Simulation summary

Ba3Bi4Li4 (Immm, no. 71), (011) facet, top layer LiBa, then Bi | r²SCAN+rVV10 | E_vac − EF 3.47 eV
Cu2EuKTe4 (P4mm, no. 99), (101) facet, top layer Te, then Te and Cu | r²SCAN+rVV10 | E_vac − EF 4.67 eV
AgBaGe2In (I-4m2, no. 119), (001) facet, top layer a half-occupied layer of Ba, then Ge | DFT (r2SCAN) | E_vac − EF 2.31 eV
CLa2P (P1, no. 1), (010) facet, top layer 2 La, then CP | DFT (r2SCAN) | E_vac − EF 2.37 eV
AgMgO2 (Cmmm, no. 65), (130) facet, top layer a half-occupied layer of AgMg, then O | DFT (r2SCAN) | E_vac − EF 4.58 eV
B6Ho2Re (Pbam, no. 55), (041) facet, top layer B, then 2 B | DFT (r2SCAN) | E_vac − EF 3.75 eV
SbZr3 (I-4, no. 82), (101) facet, top layer Zr, then Sb | DFT (r2SCAN) | E_vac − EF 3.52 eV
L12 ZrIr3 (Pm-3m), (111) surface, ending in ZrIr3 over ZrIr3 | DFT (r2SCAN) | E_vac − EF 4.70 eV
gamma-CuTi-type AgTi, (101) facet, top layer Ag, then Ti | DFT (r2SCAN) | E_vac − EF 4.14 eV
Pt2SbY5 (I4/mcm, no. 140), (001) facet, top layer a half-occupied layer of Sb, then 2 Y | DFT (r2SCAN) | E_vac − EF 3.69 eV
Co2GdSi2 (I4/mmm, no. 139), (001) facet, top layer Gd, then Si | DFT (r2SCAN) | E_vac − EF 2.85 eV
CrSe6Sn3 (R3, no. 146), (10-11) facet, top layer Se, then Sn | r²SCAN+rVV10 | E_vac − EF 5.59 eV